First-principles data

- Na<sub>3</sub>Ag<sub>2</sub>AuS<sub>3</sub> (space group Fddd, no. 70): r2SCANh (remark: without LO-TO splitting) highest-frequency Γ mode without LO–TO splitting 358 1/cm
- SmHgW<sub>2</sub>O<sub>8</sub> (space group P-1, no. 2): HSE06 (remark: 4f levels left out) theoretical band gap 4.07 eV
- Cs<sub>4</sub>Rb<sub>2</sub>Ti<sub>2</sub>O<sub>7</sub> (space group P2<sub>1</sub>/c, no. 14): r2SCAN atomic volume 23.1 Å³ per atom
- BiSiSe<sub>3</sub> (space group R-3, no. 148): r2SCAN+rVV10 modulus of elasticity in shear 15 GPa, modulus of elasticity in tension 37 GPa
- NiRu(BO3)2 (space group R-3): r2SCAN+U ρ<sub>calc</sub> 5.10 g/cc, ΔE vs. competing phases 33 meV per atom
- TlB<sub>4</sub>N<sub>4</sub> (space group P2/m, no. 10): r2SCAN+rVV10 plasma energy (minimum over polarisation directions) 0.90 eV, ω<sub>p</sub>,mid/ω<sub>p</sub>,max (principal values) 0.99, solar absorption efficiency of a flat surface 50 %, daylight transmittance at a film thickness of 10 nm 95 %, localized surface plasmon resonance quality factor −ε<sub>1</sub>/ε<sub>2</sub> at 1550 nm 6.55, reflectance R at λ = 1550 nm 65 %
- Th(CN<sub>2</sub>)<sub>2</sub> (space group Fddd, no. 70): r2SCAN+rVV10 ρ<sub>calc</sub> 5.69 g/cc, ΔE vs. competing phases -108 meV per atom, E<sub>coh</sub> 6.72 eV per atom
- CsCu3Se3 (space group Pm-3n): r2SCAN photon-energy span of the optically clear window above the lowest-lying plasmon mode 0.00 eV, width of the energy window where the principal components of Re ε differ in sign 0.00 eV, C* 22, lightness index L* 33, colour coordinate a* 17, b* -14